First-principles data

* AcRhPuO6 [P312]: r2SCAN+U formation enthalpy -2.55 eV/atom
* CrTa2O6 [P21/c]: r2SCAN+U slope of Eg versus pressure -54.6 meV/GPa, computed hydrostatic deformation potential of the gap (dE_g/dlnV) 9.26 eV, computed volume deformation potential of the minimum direct band gap 8.07 eV, normalized volume derivative of the magnetic moment, (V/M)(dM/dV) 0.26, bulk modulus of elasticity 170 GPa